With isotropic Eliashberg theory in r2SCAN, we obtain for Hf2NbTe2 (I4/mmm) an isotropic Eliashberg T_c (r2SCAN) of 0.2 K.
Calculations on Ti2N2F (I4/mmm) with isotropic Eliashberg theory in r2SCAN yield an isotropic Eliashberg T_c (r2SCAN) of 6.8 K.